First-principles data

α-aluminium oxide in R-3c, no. 167, phosphorus-on-aluminum substitution (P(Al)), charge -3, spin 1/2, about C1 symmetry, nucleus: O with 3 Al at 1.78 to 1.92 Å and 1 P at 1.94 Å, 1.94 Å from the atom with the most spin
functional: r2SCAN on HSE06 geometries
remark: this charge is never the stable one
¹⁷O NQCC: -1.51 MHz
atomic spin population (Voronoi partitioning): 0.058 electrons

alpha-quartz silicon dioxide in P3₂21, no. 154, selenium-on-oxygen substitution (Se(O)), charge +1, spin 1/2, about C1 symmetry, nucleus: O with 2 Si at 1.58 to 1.62 Å, 3.12 Å from the atom with the most spin
functional: r2SCAN on HSE06 geometries
¹⁷O NQCC: -5.03 MHz
atomic spin population (Voronoi partitioning): 0.028 electrons

zinc(II) oxide, gold-on-zinc substitution (Au(Zn)), charge 0, spin 1/2, about Cs symmetry, nucleus: O with 3 Zn at 1.97 to 1.98 Å and 1 Au at 2.25 Å, 2.25 Å from the atom with the most spin
functional: r2SCAN on HSE06 geometries
¹⁷O NQCC: -3.83 MHz
atomic spin population (Voronoi partitioning): 0.215 electrons

indium gallium zinc oxide in P2/m, no. 10, zinc vacancy neighboring a hafnium-on-indium substitution (V(Zn)–Hf(In)), Ga and Zn ordered in rows, charge 0, spin 1/2, on the In site with 6 O at a mean 2.19 Å, about C1 symmetry, nucleus: O with 1 Hf at 2.00 Å and 2 In at 2.11 Å, 3.06 Å from the atom with the most spin
functional: r2SCAN on HSE06 geometries
remark: this charge is never the stable one; the sign means little, as η is near 1
¹⁷O NQCC: 2.79 MHz